DFT results

DFT-r2SCAN gives an O vacancy holding one H in amorphous In-Ga-Zn oxide (In:Ga:Zn = 3:1:1) (charge -1, with H bonded to Zn at 1.63 Å, In at 1.77 Å, and 2.36 Å from the nearest O) (remark: a learned potential made the glass; this method's wavenumbers just missed their lab check) a harmonic ν_max of H of 2003 cm⁻¹ and a net charge on H by Bader partitioning of -0.45 e. rev-vdW-DF2 gives the reaction 2/3 Ru3(CO)12(g) + 6 SiH2I2(g) → Ru2Si3(s) + 3 SiI4(g) + 8 CO(g) + 6 H2(g) (remark: this method missed its lab check, putting depositions too far uphill) an E_elec(products) − E_elec(reactants) of 2.81 eV, a Gibbs free energy change at 200 °C for gaseous reactants and products each at 1 bar of -3.83 eV, a Gibbs free energy change at 300 °C for gaseous reactants and products each at 1 bar of -5.07 eV and a Gibbs free energy change at 400 °C for gaseous reactants and products each at 1 bar of -6.31 eV.